With r²SCAN+rVV10, we obtain for double perovskite Cs2CuSbBr6 a mean atomic volume of 32.0 Å3/atom.

With r²SCAN+U, we obtain for Mn3OF5 (P-1) a mean atomic volume of 12.2 Å3/atom.

With r²SCAN, we obtain for ScPdSi (Pnma) a mean atomic volume of 16.5 Å3/atom.

Calculations on Fr2NaLaCl6 (Fm-3m) with r²SCAN+rVV10 yield a mean atomic volume of 32.8 Å3/atom.

Calculations on Fe3GeC (C2/c) with r²SCAN yield a mean atomic volume of 11.2 Å3/atom.

Calculations on Tl2Ni2O5 (P4/mmm) with r²SCAN+U yield a mean atomic volume of 12.1 Å3/atom.

With r²SCAN, we obtain for TiTa4Se8 (P63/mmc) a mean atomic volume of 20.9 Å3/atom.

Calculations on zirconium nitride fluoride (ZrNF) (R-3m) with r²SCAN yield a mean atomic volume of 11.8 Å3/atom.

Calculations on La2Rh2Ga3 (C2/m) with r²SCAN yield a mean atomic volume of 20.5 Å3/atom.

With r²SCAN+U, we obtain for Sr3LaV2O8 (Amm2) a mean atomic volume of 13.3 Å3/atom.

Calculations on PuCuZnP2 (P3m1) with r²SCAN yield a mean atomic volume of 18.1 Å3/atom.

Calculations on MgRuZn2 (P4/mmm) with r²SCAN yield a mean atomic volume of 14.3 Å3/atom.